At the PET-OMAD-S (machine-learned potential) level, Ir2PbB2 (I4/mmm) shows a formation enthalpy of 0.0 eV atom⁻¹.
At the RPA@PBEsol level, V2Mn (I4/mmm) (remark: doubtful: it includes the strain energy of another functional's geometry) shows a formation enthalpy of -0.2 eV atom⁻¹.
According to PBEsol, Ni3O8 (R-3) has a volume per atom of 9 Å^3/atom.
At the r²SCAN+rVV10 level, monoclinic GeS3 (P21/m, no. 11) shows a formation enthalpy of -0.1 eV atom⁻¹.
According to r²SCAN+SOC, tetragonal CsFe2Bi2 (I4/mmm, no. 139) has a total magnetic moment per atom of 1.0 μB per atom.
According to HSE06+D3(BJ), monoclinic Ti3SSe5 (Cm, no. 8) (on the lattice of Sn3SSe5) has a theoretical E_g of 0.8 eV.
At the PBEsol level, monoclinic BaCaCu4O6 (P21/m, no. 11) shows a θ_D^el of 294.6 K.
According to HSE06, tetragonal PbGeSi4N8 (I-4, no. 82) (+1.5% shear strain between [100] and [001]) has a theoretical E_g of 3.4 eV.
At the vdW-DF-cx level, rhombohedral LiNbCl6 (R-3, no. 148) shows a theoretical E_g of 1.9 eV.
According to PBEsol, trigonal Bi2CN2O2 (P-3m1, no. 164) has a direction-averaged hole mass m_h (harmonic mean) of 0.976 m_0 and a 50th-percentile optical transition energy of 5.216 eV.
At the PBEsol level, ReFe2Si3 (Cmmm) shows a total magnetic moment per atom of 0.6 μB per atom.
According to PBEsol, Pt7Ni (Fm-3m) has a B_0 of 278 GPa.
According to PBEsol, tetragonal CaWMnP2 (I-4m2, no. 119) (-1% uniaxial strain along [100]) has a D(E) averaged from about 0.2 eV below to about 0.2 eV above E_F of 0.654 states/eV per atom, a spin polarization near the Fermi level of -0.16 %, a maximum local spin moment of 2.286 Bohr magnetons, a strain energy of 0.401 meV atom⁻¹ and a longitudinal stress in uniaxial tension (+) or compression (−) of -0.856 GPa.
At the r²SCAN level, monoclinic Ga4TiO8 (C2/m, no. 12) (+1.5% shear strain between [001] and [010]) shows a theoretical E_g of 3.0 eV.
According to GW (G0W0 from HSE06), hexagonal BaCaSbH (P63mc, no. 186) has a theoretical direct band gap of 2.794 eV.
According to vdW-DF3-opt1, TiPdGe (Pnma) (-0.5% biaxial strain in the (100) plane) has a D(E) averaged from about 0.4 eV below to about 0.4 eV above E_F of 0.477 states/eV per atom.